Within LDA, the zinc chromium sulfide Zn₂CrS₄ [No. 39] (remark: doubtful: it includes the strain energy of another functional's geometry) is found to have an energy relative to the I-42m order of 74.82 meV/atom.